Calculated properties

When theta-CuAl2 (I4/mcm) is calculated with anisotropic Eliashberg theory in PBEsol, the superconducting critical temperature Tc (anisotropic Migdal–Eliashberg) is 0.3 K. As measured, it has a superconducting temperature of 1 K.
We ran anisotropic Eliashberg theory in PBEsol on NbTi2H2 (I4/mmm, #139) and found that its superconducting critical temperature Tc (anisotropic Migdal–Eliashberg) is 10.5 K.